Calculated properties

## RuNi$_{4}$W [F-43m]
DFT-r2SCAN results
electrons per atom (filled shells, W 5d): 5.0
band centre from the Fermi level (filled shells, W 5d): -3.14 eV
electrons per atom (filled shells, Ni 3d): 8.8
band centre from the Fermi level (filled shells, Ni 3d): -2.43 eV
electrons per atom (filled shells, Ru 4d): 7.3
band centre from the Fermi level (filled shells, Ru 4d): -2.73 eV

## BaCuTiS3 [Cmcm]
DFT-r2SCAN results
other spins edge below the valence band top: 0.56 eV
other spins edge above the conduction band bottom: 0.33 eV

## AlMg$_{2}$Sc$_{3}$ [P-3m1]
DFT-r2SCAN results
plasma frequency: 3.69 eV
rms Fermi velocity: 3.64 ×10⁵ m/s
resistivity times mean free path: 14.1 ×10⁻¹⁶ Ω m²

## NpCu$_{2}$Ra$_{2}$Se$_{5}$ [C2/m]
r²SCAN+rVV10 results
sizes of spin moments (with spin-orbit coupling, Np): 2.97 μB

## Ga$_{3}$ZnSr [I-4m2]
DFT-r2SCAN results
formation energy: -0.46 eV/atom

## SnAgCsBr$_{4}$ [P2$_{1}$/m]
r²SCAN+rVV10 results
field gradient Vzz (Sn): -13.8 ×10²¹ V/m²
field gradient's asymmetry (Sn): 0.53

## Y2Se3 [Fddd]
DFT-HSE06 results
theoretical least direct gap: 2.11 eV
theoretical band gap with spin-orbit coupling: 1.93 eV
theoretical least direct gap with spin-orbit coupling: 1.96 eV

## CdBr$_{2}$·2H$_{2}$O [C2/m]
r²SCAN+rVV10 results
electrons per atom (filled shells, Br 4p): 5.6
band centre from the valence band top (filled shells, Br 4p): -1.22 eV